AgIn (P-6m2), +4.5% biaxial strain in the (0001) plane, other dimensions held; r2SCAN+rVV10; near-Fermi-level density of states (DOS, window half-width ≈ 0.2 eV) 0.310 states/eV per atom; mean Fermi speed 11.62 10⁵ m/s; ΔE vs. the undeformed cell 33.27 meV/atom; mean in-plane stress σ$_{∥}$ (positive = tensile) 4.955 GPa
Al$_{4}$Zn$_{3}$Mg$_{3}$N$_{8}$ (C2, monoclinic), +3% uniaxial strain parallel to [010]; GGA-PBEsol; mean atomic volume 11.2 A^3/atom
cubic GeTiO$_{3}$; GGA-PBE; lowest optical phonon frequency at Γ (imaginary shown as negative) -237.9 cm^-1
half-Heusler LiMgP (F-43m), +0.5% uniaxial strain along [110]; GGA-PBEsol; ΔE vs. the undeformed cell 0.121 meV/atom; applied uniaxial stress (σ > 0 for tension) 0.514 GPa
NiFeB$_{2}$ (Pmn2$_{1}$, orthorhombic), +1.5% uniaxial strain parallel to [100]; DFT-LDA (remark: doubtful); near-Fermi-level density of states (DOS, window half-width ≈ 0.2 eV) 0.305 states/eV per atom
TiO$_{2}$ (Fd$\bar{3}$m, cubic); GGA-PBE; electron effective mass m* 0.91 m_0 [measured: TiO2 (anatase, I41/amd): electron mass = 1 m_e (approximate)]
VSe$_{2}$ (P$\bar{3}$m1, trigonal); DFT-LDA (remark: not the ground state); lowest optical phonon frequency at Γ (imaginary shown as negative) 150.7 cm^-1
SnSiO$_{4}$ (Cmmm, orthorhombic), pressure: 8 GPa; GGA-PBE; mean atomic volume 9.9 A^3/atom
Na$_{6}$NBi (P$\bar{6}$m2, hexagonal); PET-MAD-S 1.6 (machine-learned potential); lowest optical phonon frequency at Γ (imaginary shown as negative) -139.4 cm^-1
In$_{2}$ClBr, isolated sheet; GGA-PBEsol (remark: doubtful); ionization energy 4.88 eV
Ge$_{2}$STe (Cm, monoclinic), pressure: 8 GPa; r²SCAN; largest S–ligand distance in the first coordination shell 2.525 Å; change in cell volume -15.42 %
ZrCl$_{3}$ (P6$_{3}$/mcm, hexagonal), -2.4% isotropic strain within the (10$\bar{1}$0) plane; PBE+D3(BJ) (remark: doubtful: the average over energy may be far from the value at the Fermi level itself, and can even change the other way); near-Fermi-level density of states (DOS, window half-width ≈ 0.2 eV) 0.367 states/eV per atom
Sn$_{2}$Cu$_{2}$Th (P4/nmm, tetragonal), -2% isotropic strain within the (001) plane; r²SCAN; near-Fermi-level density of states (DOS, window half-width ≈ 0.2 eV) 0.228 states/eV per atom; ΔE vs. the undeformed cell 7.006 meV/atom; mean in-plane stress σ$_{∥}$ (positive = tensile) -2.976 GPa
Zr$_{5}$CN$_{4}$ (C2/m, monoclinic), +3% isotropic strain within the (001) plane; GGA-PBE; near-Fermi-level density of states (DOS, window half-width ≈ 0.2 eV) 0.306 states/eV per atom; ΔE vs. the undeformed cell 33.04 meV/atom; mean in-plane stress σ$_{∥}$ (positive = tensile) 13.38 GPa
GeCO$_{4}$ (F$\bar{4}$3m, cubic); r²SCAN; mean atomic volume 15.1 A^3/atom
GeSi$_{2}$O$_{6}$ (C222, orthorhombic), +0.8% uniaxial strain parallel to [001]; vdW-DF-cx; ΔE vs. the undeformed cell 0.198 meV/atom; applied uniaxial stress (σ > 0 for tension) 0.534 GPa
Zn$_{2}$SeTe (P3m1, trigonal); GGA-PBEsol (remark: without LO-TO splitting); maximum zone-center phonon frequency (no LO-TO splitting) 212 cm^-1
Hg$_{3}$Cd$_{5}$S$_{7}$Se (R3m, rhombohedral); LAK; harmonic mean of the directional hole effective masses 0.302 m_0
Nb$_{2}$Ti$_{3}$N$_{5}$ (R$\bar{3}$m, rhombohedral); PET-OMAD-S (machine-learned potential); shear modulus (VRH average) 149.1 GPa; Young's modulus E in the Hill approximation 380.6 GPa; elastic stiffness coefficient c$_{11}$ 469.2 GPa; elastic stiffness coefficient c$_{12}$ 157.3 GPa; elastic stiffness coefficient c$_{13}$ 218.2 GPa; elastic stiffness coefficient c$_{33}$ 424.7 GPa
TiSi (Cmmm, orthorhombic), (001)-plane biaxial strain: +3%, cell clamped out of plane; DFT-LDA; near-Fermi-level density of states (DOS, window half-width ≈ 0.2 eV) 0.611 states/eV per atom; ΔE vs. the undeformed cell 21.93 meV/atom; mean in-plane stress σ$_{∥}$ (positive = tensile) 8.127 GPa
Mn$_{2}$La$_{2}$O$_{3}$Se$_{2}$ (I4/mmm, tetragonal), -1% uniaxial strain parallel to [100]; r²SCAN; net spin moment 0.00 μ_B/atom
MnCdCl$_{4}$, isolated sheet, in-plane ε$_{xx}$ = ε$_{yy}$ = +2.4%; PBEsol+U; net spin moment 0.83 μ_B/atom
B$_{3}$Al$_{3}$P$_{5}$As (Pmm2, orthorhombic); r²SCAN; computed band-gap energy 0.92 eV
WMoO6 (Fm-3m); PBEsol+U; lowest optical phonon frequency at Γ (imaginary shown as negative) -328.7 cm^-1
In$_{2}$B$_{4}$N$_{5}$As (Cm, monoclinic); r2SCAN+rVV10; mean atomic volume 14.4 A^3/atom
WVS₂Te₂ (P6̄m2, #187); optB86b-vdW; net spin moment 0.16 μ_B/atom
B1 InN, +1.6% strain along [001], no Poisson relaxation; GGA-PBE; mean nearest-neighbour (NN) spacing 2.354 Å; minimum first-shell distance around In 2.354 Å; largest In–ligand distance in the first coordination shell 2.392 Å
GaBi$_{2}$ScO$_{6}$ (R$\bar{3}$, rhombohedral), at the lattice parameters of ScBi$_{2}$AlO$_{6}$; HSE; computed band-gap energy 3.78 eV
TaAlO$_{4}$ (I$\bar{4}$m2, tetragonal); WC; harmonic mean of the directional hole effective masses 2.538 m_0
Al$_{2}$NiRh (P4/mmm, tetragonal); GGA-PBE; near-Fermi-level density of states (DOS, window half-width ≈ 0.2 eV) 0.438 states/eV per atom; mean Fermi speed 4.500 10⁵ m/s; shear modulus (VRH average) 78.03 GPa; Young's modulus E in the Hill approximation 203.9 GPa; elastic stiffness coefficient c$_{11}$ 244.0 GPa; elastic stiffness coefficient c$_{12}$ 135.4 GPa
BiSbSe$_{2}$Te, isolated sheet; PBE0@PBE; E$_{vac}$ − E$_{CBM}$ 4.23 eV
Ga$_{6}$PAs$_{2}$Sb$_{3}$ (Pm, monoclinic), +1.5% uniaxial strain parallel to [001]; r2SCAN+rVV10; mean atomic volume 25.2 A^3/atom